| compound | case | functional | remark | Hf 4f7/2 binding energy (referenced to the vacuum level of the adsorbate-free surface, calibrated to one measured line) [eV] |
|---|---|---|---|---|
| hydroxylated monoclinic HfO2(-111) surface (2.3 terminal OH/nm², 2.3 bridging OH/nm²) | Hf atom (bonded to 4 Cl, and to 2 O of the surface) of intact adsorbed HfCl4, coverage = 0.76/nm2 | PBEsol ΔSCF on r2SCAN+rVV10 geometries | its lab check passed, but had no case like this; partly dissociated, with a bond stretched by over 18%; its calibration, in a metal, may not carry over; at best metastable, as a reacted form is lower; a bond of the surface opens; less sure for a transition metal in a compound | 21.59 |